Simulation summary

crystal  symmetry  method  result  observed
NiSi$_{2}$Y  Cmcm  r²SCAN  theoretical density 5.24 g/cm^3; E$_{hull}$ (compound itself excluded from the hull) -30 meV per atom; cohesive energy of the solid 5.40 eV per atom; N(E$_{F}$) 0.34 per eV per atom  -
LaNb$_{3}$O$_{9}$  C2/m  HSE  theoretical density 5.14 g/cm^3; E$_{hull}$ (compound itself excluded from the hull) 18 meV per atom  -
CuF$_{5}$Rb$_{2}$  P4/mmm  r²SCAN  theoretical density 3.74 g/cm^3; E$_{hull}$ (compound itself excluded from the hull) -25 meV per atom; cohesive energy of the solid 3.67 eV per atom  -
Bi$_{2}$MoO$_{6}$  C2/m  r2SCAN+rVV10  theoretical density 8.31 g/cm^3; E$_{hull}$ (compound itself excluded from the hull) 28 meV per atom; cohesive energy of the solid 4.88 eV per atom  Bi2MoO6 (γ, Pca21): density 8.25 g/cm³ (X-ray density, X-ray diffraction)